Computed values

* t-ZrO2 (100) slab in vacuum (P42/nmc, 8 cation layers), indices for (a, b, c) = (3.6, 3.6, 5.2) Å, 1 HCl(ads) per 37 Å² on each side: r2SCAN+rVV10 (remark: not checked against measurements) vertical distance from cation layer 1 to cation layer 2, counted from the surface and averaged over the upper and lower faces 1.468 Å, vertical distance from cation layer 2 to cation layer 3, counted from the surface and averaged over the upper and lower faces 2.036 Å, vertical distance from cation layer 3 to cation layer 4, counted from the surface and averaged over the upper and lower faces 1.659 Å, vertical distance from cation layer 4 to cation layer 5, counted from the surface and averaged over the upper and lower faces 1.931 Å
* vacuum-separated HfO2 (110) slab containing 8 cation layers and constructed from the monoclinic structure (space group P21/c), 1×2 surface cell, no adsorbates: r2SCAN+rVV10 (remark: not checked against measurements) vertical distance from cation layer 1 to cation layer 2, counted from the surface and averaged over the upper and lower faces 1.256 Å, vertical distance from cation layer 2 to cation layer 3, counted from the surface and averaged over the upper and lower faces 2.256 Å, vertical distance from cation layer 3 to cation layer 4, counted from the surface and averaged over the upper and lower faces 1.426 Å, vertical distance from cation layer 4 to cation layer 5, counted from the surface and averaged over the upper and lower faces 2.163 Å
* vacuum-separated Hf0.5Zr0.5O2 (110) slab containing 4 cation planes and constructed from the non-centrosymmetric orthorhombic structure (space group Pca2_1), polarization along the c axis, alternating Hf/Zr layers, bare surfaces: r2SCAN+rVV10 (remark: not checked against measurements) vertical distance from cation layer 1 to cation layer 2, counted from the surface and averaged over the upper and lower faces 1.216 Å, vertical distance from cation layer 2 to cation layer 3, counted from the surface and averaged over the upper and lower faces 2.384 Å